Calculations on LaTaO4 (Cmc21) with r2SCAN yield a density ρ of 7.76 g/cm^3 and a cohesive energy E_c of 7.39 eV/atom. With Boltzmann equation in r2SCAN, we obtain for Au3InO6 (C2/m) a ratio of coherence conductivity κ_c to total lattice thermal conductivity κ_L at room temperature (BTE with the r2SCAN functional) of 17.61 %, an anisotropy factor κ_lat(max)/κ_lat(min) at room temperature from the BTE with the r2SCAN meta-GGA of 2.85, a lattice thermal conductivity along the least conductive direction at room temperature (BTE, r2SCAN) of 1.16 W m-1 K-1, a mean phonon Γ/ω at room temperature (r2SCAN BTE) of 4.32 % and a directionally averaged lattice thermal conductivity κ_L at room temperature from the r2SCAN phonon BTE of 2.57 W m-1 K-1.